Computed values

[DD-r2SCANH] EuCl2 in Pnma, neutral Eu vacancy, 24-atom cell (remark: doubtful: the k-mesh, or the interpolation on it, may be too coarse): calculated largest energy gap near the Fermi level = 3.502 eV, calculated energy gap between occupied and unoccupied states = 0.517 eV
[SevenNet-l3i5 (machine-learned potential)] Hf2N2Se in Immm: G_VRH = 41.13 GPa, Hill-averaged Young's modulus = 109.6 GPa, Poisson's ratio from the Hill-averaged bulk and shear moduli = 0.333, speed of sound (longitudinal, polycrystalline) = 4.362 km s⁻¹, polycrystalline transverse sound velocity = 2.184 km s⁻¹, θD^el = 279.0 K
[OFR2] M-type LuTaO4, aluminum atom occupying a tantalum lattice site, sublattice concentration 1/4 (remark: doubtful: it includes the strain energy of another functional's geometry): substitution energy = 5.19 eV
[PBEsol] UBi2O6 in P-3m1: calculated electronic band gap = 1.35 eV
[LDA] tetragonal double perovskite Sr2ZnWO6(100), slab thickness = 5.5 Å (remark: doubtful: it includes the strain energy of another functional's geometry): surface energy γ = 1.27 J/m²
[SevenNet-l3i5 (machine-learned potential)] Cd3BPO7 in Cm: cell volume per atom = 13.8 Å3/atom
[BEEF-vdW] PbHfO3 in P-1, nitrogen atom occupying an oxygen lattice site (next to 3 Hf), sublattice concentration 1/18 (remark: doubtful: it includes the strain energy of another functional's geometry): substitution energy = 5.31 eV
[r2SCAN] BaI2O6 in C2/c: calculated min. direct gap = 4.211 eV
[PBEsol] La3Pt3InSn2 in Amm2: θD^el = 247.0 K
[HSE06] Ga6Te5Se, Hg substituting for Ga (site 2 of 6) in a sheet, 1 in 18 (remark: doubtful: it includes the strain energy of another functional's geometry): substitution energy = 1.32 eV
[HSE06] ZrNi2Ge3 in I4/mmm, tin atom occupying a germanium lattice site (7-fold site), sublattice concentration 1/12: substitution energy = 0.54 eV
[r2SCAN] TaCo2NiSi5(11-20) in P3m1, slab thickness = 3.8 Å (remark: doubtful: it includes the strain energy of another functional's geometry): surface energy γ = 2.01 J/m²
[r2SCAN] U2N2Te in I4/mmm: net spin moment = 0.80 μ_B/atom
[HSE06] BaMgAsH(11-20) in P3m1, slab thickness = 6.8 Å: EA = 2.16 eV
[PET-OMat-S (machine-learned potential)] TiRh6Al5 in Cmmm, neutral vacancy on the aluminum sublattice (site 1 of 3), 36 atoms per supercell, pure elements as reference: formation energy = 1.93 eV
[r2SCAN] Fe2Ga2S5 in P-3m1, free-standing 2D crystal, number of layers: 1 (remark: not the ground state): net spin moment = 0.89 μ_B/atom
[PBEsol] Cd4STe3 in Pmm2, Sb substituting for Te (site 2 of 2), 1 in 12 (remark: doubtful): substitution energy = 1.51 eV
[PBEsol] Sr2AgGe2 in C2/m, neutral interstitial carbon, calculated in a cell of 30 atoms: maximum change in position of a host atom = 0.538 Å
[BEEF-vdW] Ti2NbNi3Cu3Al3 in Imm2: near-Fermi-level density of states (DOS, window half-width ≈ 0.4 eV) = 0.412 states/eV per atom, ΔH_mix relative to TiNiCuAl (F-43m) and NbNiCuAl (F-43m) = -15.09 meV per atom
[r2SCAN] Sc6NiGa5 in Cmmm: lattice constant a = 4.680 Å, lattice parameter b = 14.02 Å, c = 6.650 Å, mass per unit volume = 5.154 g cm⁻³, mean NN distance = 2.828 Å, shortest interatomic distance = 2.804 Å
[HISS] Pd4Au3In2 in C2/m: near-Fermi-level density of states (DOS, window half-width ≈ 0.4 eV) = 0.245 states/eV per atom
[r2SCAN+D4] CuAg3Al4O8 in R-3m: ⟨ε∞⟩ = 5.283, orientationally averaged refractive index in the long-wavelength limit = 2.298
[DD-RSH-CAM] GeS2-II, neutral interstitial xenon, calculated in a cell of 30 atoms: calculated largest energy gap near the Fermi level = 3.673 eV, calculated energy gap between occupied and unoccupied states = 3.673 eV; vs measured: undoped GeS2 (phase not stated): band gap 3.4 eV
[r2SCAN] Y3PtPd2Sn3(10-10) in P-62m, slab thickness = 12.9 Å: work function = 3.17 eV
[PBEsol] YIrPtSi2(100) in P4/nmm, slab thickness = 10.2 Å: work function = 4.45 eV
[HSE06] In4Ga2PAs5 in Pmm2, neutral vacancy on the arsenic sublattice (site 5 of 5), calculated in a cell of 24 atoms (remark: doubtful): net spin magnetisation per cell = 0.000 Bohr magnetons, maximum local spin moment = 0.000 Bohr magnetons
[HSEsol] Sc2BiSbTe6 in Pm, free-standing 2D crystal, number of layers: 1: calculated min. direct gap = 1.567 eV
[r2SCAN] Ir5Ge7 in I4mm, iron atom occupying an iridium lattice site (5-fold site), sublattice concentration 1/15: lattice constant a = 8.004 Å, c = 6.099 Å, mean distance between the dopant and its 5 nearest neighbours = 2.322 Å, lattice volume change on a per-atom basis = -1.210 %
[HSE06] Pt2AgTe3(0001) in P-3m1, slab thickness = 5.2 Å: IP = 4.89 eV
[r2SCAN+SOC] Ca3Pt8In in R3m, tin atom occupying an indium lattice site, sublattice concentration 1/4: near-Fermi-level density of states (DOS, window half-width ≈ 0.4 eV) = 0.468 states/eV per atom
[PET-OMat-S (machine-learned potential)] CrPd5Au6 in Immm, (001) surface, 17.9 Å film (remark: not the ground state): surface energy γ = 1.16 J/m²
[HSE06] Pd6SnSb2 in P-62m (remark: doubtful: it includes the strain energy of another functional's geometry): enthalpy of formation = -0.67 eV/atom